N on O's site in amorphous In-Ga-Zn oxide (In:Ga:Zn = 2:1:1), charge 0, with N bonded to In at 2.18 Å, In at 2.20 Å, In at 2.20 Å, Zn at 2.22 Å / DFT (r2SCAN) (remark: a learned potential made the glass) / Bader charge of that N: -1.20 e
amorphous SiO2 with 4.1×10¹⁴ OH/cm², reaction O-H* + RuO4 → O-RuO3(OH)*, 1.45 nm² surface unit cell, gas-phase pressure of 10 Pa / transition-state theory on ωB97M-V//r2SCAN+rVV10 (remark: r2SCAN+rVV10 missed its lab check on sticking probabilities; its electronic state is in doubt; one patch of a glass that a learned potential made; the product can fall back, so it assumes a further step that takes 1 s; the slab has a lower form) / log10 of the site-normalised net rate (s⁻¹) at 150 °C, parallel reactions not considered: -21.1 / log10 of the site-normalised net rate (s⁻¹) at 250 °C, parallel reactions not considered: -19.4 / log10 of the site-normalised net rate (s⁻¹) at 350 °C, parallel reactions not considered: -18.2 / log10 of the site-normalised net rate (s⁻¹) at 450 °C, parallel reactions not considered: -17.3
5-atom Cu cluster on TiN(111) terminated by a complete F layer at the positions of the next N layer, most stable three-dimensional or standing geometry / r2SCAN+rVV10 (remark: an idealized termination) / shortest Cu-Cu bond length in the cluster: 2.30 Å / d_min to surface F: 2.06 Å / net atomic charge summed over the cluster, Bader method: 0.58 e / m_s of the cluster (Hirshfeld, net): 0.3 μ_B / adhesion energy of the cluster to the support, without cluster relaxation energy (positive = attractive): 1.08 eV
polar Pca2₁ ZrO2 with cation-site fractions of 3.12% Y and 3.12% Nb, zero stress, single Zr30YNbO64 SQS, homogeneous polarization switching via Pbcm, O ions crossing the cation planes / r2SCAN+rVV10 / volume per cation site at the transition state: 33.12 Å³ / theoretical bandgap (at the transition state): 3.76 eV
Si–H bond cleavage in Si(OH)2F-H by OH⁻ in aqueous solution, 3 additional explicit H₂O, etchant at 1 mol L⁻¹, associative reaction path / ωB97M-V/C-PCM//B3LYP-D4 (remark: this method missed its lab check; the change with temperature is unreliable) / log10(k_Eyring/s⁻¹) per bond at 80 °C with 1 mol/L etchant: 6.0
gaseous Zr(vinyl)(OMe)3, name: trimethoxo(vinyl)zirconium / ωB97M-V//ωB97X-D3(BJ) (remark: not checked against measurements; the ion is at best metastable) / adiabatic electron affinity (AEA): -0.31 eV / vertical detachment energy of the anion: 0.69 eV
monoclinic indium gallium zinc oxide in P2/m, #10, W–N defect pair (W_{In}–N_{O}), cation-ordered phase, lowest-total-energy configuration at each defect charge / DD-r2SCAN (remark: not checked against measurements) / V_rel (q = +1, E_F = VBM): 0.5 Å³ / relaxation volume in charge state +1 with the Fermi level at the conduction band minimum: 4.2 Å³
zinc and silicon co-doped AlN, hexagonal BN-like polymorph with planarity enforced, 8.33% and 8.33% of cation sites respectively, epitaxially strained to the (0001) plane of the wurtzite phase at +1% biaxial strain, single Al40Zn4Si4N48 SQS / r2SCAN+rVV10 / effective CN of Al: 3.7 / average bond distance of Al to its bonded neighbors: 1.844 Å / effective CN of Zn: 3.5 / average bond distance of Zn to its bonded neighbors: 1.919 Å / effective CN of Si: 3.6 / average bond distance of Si to its bonded neighbors: 1.753 Å
hexagonal elemental silicon in P63/mmc, #194, As-on-Si substitutional defect at the (0001)-plane I3 (T2) SF, in the q = +1 charge state / PBEsol on rescaled r2SCAN geometries (VASP) (remark: not checked against measurements) / E_seg at the site nearest the fault plane, negative for binding: -0.023 eV
gas-phase ligand exchange Ir(C2H4)2Cp + AlCl3 → Ir(C2H4)2Cl + AlCpCl2 / transition-state theory with Eckart tunneling on PBE0-D3(BJ)//ωB97X-D3(BJ) (remark: not checked against measurements; in ωB97M-V at 300 °C it's limited by the products' separation, so only an upper bound; a lower saddle may exist; the pair may be trapped as a complex) / decadic logarithm of the reaction rate constant in cm³ per molecule per second at 100 °C in the high-pressure limit: -30.4 / decadic logarithm of the reaction rate constant in cm³ per molecule per second at 200 °C in the high-pressure limit: -25.6 / decadic logarithm of the reaction rate constant in cm³ per molecule per second at 300 °C in the high-pressure limit: -22.5 / decadic logarithm of the reaction rate constant in cm³ per molecule per second at 400 °C in the high-pressure limit: -20.3
polar orthorhombic (Pca21) ZrO2 with Lu on 6.25% of the cation sites and compensating vacancies on 1.56% of the O sites, (001) film at 0% biaxial strain, one quasi-random Zr30Lu2O63 cell / r2SCAN+rVV10 / volume per cation: 34.14 Å³ / mean polar displacement of the anions from their fluorite sites: 0.271 Å / half the trace of the in-plane stress tensor (tensile positive): 0.0 GPa
a free-standing (10-10) film of 12 cation layers cut from α (corundum, R-3c) Al2O3, indexed on a 4.8 × 4.8 × 13.0 Å cell, with 3 HCl taken up on each face per 62 Å² cell / r2SCAN+rVV10 (remark: not checked against measurements) / relative change in interlayer spacing from the bulk value for cation layers 1 and 2 (layer 1 at the surface, mean of the two faces): -9.7 % / relative change in interlayer spacing from the bulk value for cation layers 2 and 3 (layer 1 at the surface, mean of the two faces): 4.3 % / relative change in interlayer spacing from the bulk value for cation layers 3 and 4 (layer 1 at the surface, mean of the two faces): -1.4 % / relative change in interlayer spacing from the bulk value for cation layers 4 and 5 (layer 1 at the surface, mean of the two faces): 0.8 % / relative change in interlayer spacing from the bulk value for cation layers 5 and 6 (layer 1 at the surface, mean of the two faces): -0.4 % / relative change in interlayer spacing from the bulk value for cation layers 6 and 7 (layer 1 at the surface, mean of the two faces): 0.3 %
decomposition of surface-bound BHF2 to surface-bound BF2 and hydrogen adatom on Mo(321) / optB88-vdW//rev-vdW-DF2 (remark: not checked against measurements) / reaction energy at infinite separation of the adsorbed species: -0.17 eV
gas-phase electron-impact dissociative ionization e + MoOCl(OH) → MoO(OH)⁺ + Cl + 2e / r2SCAN-D4//ωB97X-D3(BJ) (remark: not checked against measurements) / thermochemical threshold E_th(0 K): 12.43 eV
NiAl in Pm-3m, free-standing 0.81 nm thick (110) film, 4 atomic layers, 300 K, current along [1-10] / PBEsol on rescaled r2SCAN geometries (remark: not checked against measurements) / conductance per unit width in the ballistic limit: 11.3 G₀/nm / ballistic conductance per unit area: 1.08 ×10¹⁵ S/m² / bulk-normalized ballistic conductance per area: 1.05 / σ/σ_bulk in the constant relaxation time approximation with τ = τ_bulk: 0.917
monoclinic hafnium dioxide in P21/c, #14, Cu-for-Hf substitution, charge +1, spin 1, about C1 symmetry, nucleus: Cu with 4 O at 1.80 to 1.84 Å, part of the defect, 1.84 Å from the atom with the most spin / r2SCAN on HSE06 geometries (remark: transition-metal guests' couplings missed their lab check; a lower, rearranged state exists; the ground state is unsure) / isotropic ⁶³Cu HFCC: -47.9 MHz / ⁶³Cu anisotropic hyperfine constant b (A∥ = a + 2b): 11.4 MHz
gaseous MoOClI, name: chloroiodooxomolybdenum / ωB97X-D3(BJ) / unpaired spin population on chlorine from Hirshfeld analysis: 0.10 / unpaired spin population on iodine from Hirshfeld analysis: 0.12
Si at the coincidence interface of Ir(111) with Ta-terminated WC-type TaN(0001), one solute atom per 1.02 nm², matched at 16:13 surface cells, rotated by 13.9°, TaN strained by 2.7% and 2.7% / DFT (r2SCAN) (remark: not checked against measurements; an idealized interface, with no sites tried inside the TaN) / E_seg at the most favorable segregation site, relative to a substitutional site in bulk Ir (negative if bound): -0.16 eV
atomic B adsorbed on Si-terminated IrSi(011) (axes b < a < c) / optB88-vdW//rev-vdW-DF2 (remark: the same calculation in rev-vdW-DF2 missed its lab check) / formation energy relative to BH3(g) and H2(g): -0.04 eV
V_O + H near the interface of a-SiO2 on a-InGaZnO4 (model 2), in the amorphous InGaZnO4, 2.1 Å away from interface 2 / TASK (remark: one site in one model; shallow levels aren't counted; the passivant doesn't stay bonded at the defect; its depth differs with its charge) / stable defect charge at E_F − E_V = 0, with E_V that of a-InGaZnO4: 3 e / thermodynamically stable charge state for E_F at the a-InGaZnO4 CBM: 1 e
Al(CH3)3Br(ads) → Al(CH3)3(ads) + Br(ads) on Al-terminated γ-TiAl(110) / RPBE//rev-vdW-DF2 (remark: this method puts whole depositions too far uphill) / reaction energy at infinite separation of the adsorbed species: -0.02 eV
gaseous AsCl2(NHMe), name: dichloro(methylamino)arsine / r2SCAN-D4//ωB97X-D3(BJ) (remark: not checked against measurements) / first vertical ionization energy: 9.45 eV / adiabatic electron affinity (AEA): 1.51 eV / vertical detachment energy of the anion: 2.82 eV
macedonite (lead titanium oxide), C-for-Pb substitution, under the most favourable growth conditions for the dopant, Δμ_C = 0 eV and Δμ_Pb = -0.32 eV relative to the elemental phases / r2SCAN with HSE06 band edges (remark: not checked against measurements) / formation energy E_f of the defect with charge +2 for a Fermi level at the top of the valence band: -0.59 eV / formation energy E_f of the defect with charge 0 for a Fermi level at the top of the valence band: 4.28 eV / formation energy E_f of the defect with charge -2 for a Fermi level at the top of the valence band: 9.34 eV / midgap formation energy: 2.46 eV
gaseous NbI3⁻, quartet, anion of: niobium triiodide / ωB97X-D3(BJ) / r(Nb-I) (center to ligand): 2.704 Å / narrowest I–Nb–I angle: 118 ° / θ_max(I–Nb–I): 119 °
additional ruthenium atom in the amorphous Si4O5N2 matrix, lowest-energy site per supercell, averaged over supercells / PBEsol on r2SCAN geometries (remark: not checked against measurements; a learned potential made the glass) / E(+/0) - E_VBM: 1.26 eV / E(0/−) - E_VBM: 2.35 eV
gas-phase ion-pair formation e⁻ + AlMe2(SiH3) → AlMe(SiH3)⁺ + CH3⁻ + e⁻ / ωB97M-V//ωB97X-D3(BJ) (remark: not checked against measurements) / thermochemical threshold E_th(0 K): 9.54 eV
the reaction H2* → 2 H* on Mo/Si-terminated tetragonal MoSi2(110) / r2SCAN+rVV10//rev-vdW-DF2 (remark: the same calculation in rev-vdW-DF2 missed its lab check) / energy barrier for the surface reaction from the adsorbed initial state: 0.31 eV / apparent activation energy relative to the gas-phase reactant: -0.38 eV
the gas-phase reaction Rh(hfac)(chd) + H2 → RhH(chd) + Hhfac, chd: 1,3-cyclohexadiene, hfac: hexafluoroacetylacetonato / transition-state theory on r2SCAN-D4//PBE0-D3(BJ) (remark: not checked against measurements; the saddle lies below the separated products; oxidative addition wasn't searched) / log10(k′/s⁻¹), with k′ the pseudo-first-order rate constant at 100 Pa co-reactant and 200 °C: -12.2 / log10(k′/s⁻¹), with k′ the pseudo-first-order rate constant at 100 Pa co-reactant and 300 °C: -8.1 / log10(k′/s⁻¹), with k′ the pseudo-first-order rate constant at 100 Pa co-reactant and 400 °C: -5.3
amorphous Al2O3 between TiN(001) electrodes with 5.2 more O per nm², N atom (bonded to 6 Ti at 2.07 to 2.42 Å; 2.2 Å into the electrode from the electrode's outer plane) in a stack / DFT (r2SCAN) (remark: one small model of the interface; the stack has a lower, rebuilt form) / net atomic charge of N from Bader analysis of the ground state: -1.78 e
rutile-type TiO2 with 2 substitutional Sc on the Ti sublattice and 1 vacancy on the O sublattice per 8-formula-unit cell, lowest arrangement found, (110) film clamped to the lattice of RuO2, space group Imm2, the ideal rutile cell's axes a ≤ b, single domain at 0 K and fixed strain / DFT (PBEsol) (remark: the same calculation in r2SCAN+rVV10 missed its lab check; for one orientation of the dopants; undoped rutile TiO2 comes out much too soft) / mean static relative permittivity: 33.4 / zero-frequency dielectric constant for E ⊥ film plane: 18.4 / a-axis static dielectric constant: 27.1 / static κ along the b axis: 27.1 / static dielectric tensor component ε_cc: 46.1
otherwise hydrogen-covered germanium (110) surface, reaction CH3* + H* → CH4(g) (recombinative desorption) at two bonded surface atoms (Ge-CH3 and Sn-H), periodic surface cell, 1.36 nm² / transition-state theory on HSE06-D3(BJ)//r2SCAN+rVV10 with a CCSD(T) cluster correction (remark: r2SCAN+rVV10 missed its lab check on barriers; a higher saddle may lie on the way; the surface rearranged as it relaxed) / lg(k/s⁻¹) at 300 °C: -6.8 / lg(k/s⁻¹) at 400 °C: -3.7 / lg(k/s⁻¹) at 500 °C: -1.5
wurtzite AlN with Be on 25% of the cation sites and Ge on 25% of the cation sites, stress-free, one quasi-random Al24Be12Ge12N48 cell, single domain / hybrid DFT (HSE06) (remark: not checked against measurements) / elastic constant C11: 391 GPa / elastic constant C12: 122 GPa / elastic constant C13: 96 GPa / elastic constant C33: 402 GPa / elastic constant C44: 119 GPa